DFT results

Compound & Space group & Case & Method & Surface energy [J m⁻²] \\
\hline
trigonal In$_{6}$SbAs$_{2}$P$_{3}$ & P31m & (10$\bar{1}$0) face, t$_{film}$ = 6.5 Å & DFT (r2SCAN) & 0.57 \\